First-principles data

We ran r2SCAN+SOC on BaNa4P2 (No. 166) (with the lattice vectors of Na4RaP2) and found that its calculated minimum direct energy gap is 1.292 eV.
We ran r2SCAN+rVV10 on Mo3S5Se3Ti (No. 156) and found that its c33 is 51.23 GPa, its c44 is 16.42 GPa and its Voigt-Reuss-Hill Poisson ratio ν_VRH is 0.207.